gaseous RuO2I2, name: diiododioxoruthenium
functional: PBE0-D3(BJ)//ωB97X-D3(BJ)
remark: not checked against measurements
adiabatic ionization energy (the cation is rearranged): 9.16 eV
adiabatic electron affinity: 3.31 eV